{"compound": "SrAl2Ge2", "space_group": "P-3m1", "system": "r2SCAN structure", "method": "HSE06 + Boltzmann transport with a constant mean free path", "remark": "not checked against measurements; its Fermi surface is small, so slight doping could change this greatly; it has a gap, or nearly one, in some functional, so may be no metal; it may really have a gap in this method", "transverse orbital magnetoresistance Δρ/ρ at Bλ = 100 T nm (averaged over three axes) [%]": 8.3, "transverse orbital magnetoresistance Δρ/ρ at Bλ = 1000 T nm (averaged over three axes) [%]": 330, "orbital contribution to the longitudinal magnetoresistance at Bλ = 100 T nm, averaged over x, y and z [%]": 2.5, "orbital contribution to the longitudinal magnetoresistance at Bλ = 1000 T nm, averaged over x, y and z [%]": 22}
{"compound": "hexagonal Al0.67Sc0.33N (layered, basal planes fixed flat) with site occupancies of 2.08% Ti (cation) and 2.08% C (anion)", "system": "stress-free, one quasi-random Al31Sc16TiCN47 cell", "method": "r2SCAN+rVV10", "crystal volume per cation-sublattice site [Å³]": 21.91, "axial ratio c/a": 1.249}
{"compound": "a-SiO2 slab with 4.1 surface OH per nm²", "system": "Si2Cl6 adsorbed, 1.45 nm² cell", "method": "transition-state theory on HSE06-D3(BJ)//r2SCAN+rVV10", "remark": "not checked against measurements; one patch of a glass that a learned potential made; the slab has a lower form", "Arrhenius activation energy Ea,des for desorption of the intact molecule, T = 250 °C [eV]": 0.86, "lg(k_des/s⁻¹), molecular desorption, T = 150 °C": 6.8, "lg(k_des/s⁻¹), molecular desorption, T = 250 °C": 8.8, "lg(k_des/s⁻¹), molecular desorption, T = 350 °C": 10.1, "lg(k_des/s⁻¹), molecular desorption, T = 450 °C": 11.0}
{"compound": "amorphous phase of In-Ga-Zn-O with 5:1:6 cation stoichiometry", "system": "Zn atom (bonded to 5 O; 3.88 Å from the defect) at interstitial H (charge -1; as H on metal; nearest metals Zn at 1.7 Å, Zn at 1.7 Å, Zn at 1.8 Å, In at 2.9 Å and Zn at 3.3 Å)", "method": "LAK on r2SCAN geometries", "remark": "such values missed their lab check; a learned potential made the glass; usually not the lowest form at this charge; includes a lasting rearrangement of the glass", "⁶⁷Zn NQCC (C_Q) [MHz]": 22.8}